First-principles data

When a Co dopant on a Sn site in rutile O2Sn (charge -1, spin 2, about D2h symmetry, nucleus: Sn with 6 O at 2.05 to 2.09 Å, 3.68 Å from the atom with the most spin, mean of 4 alike) is calculated with r2SCAN on HSE06 geometries (remark: the isotropic part lacks core polarization), the Fermi contact term of the ¹¹⁹Sn hyperfine interaction is -9.19 MHz and the axial component b of the tin-119 hyperfine tensor (A∥ = A_iso + 2b) is -1.50 MHz.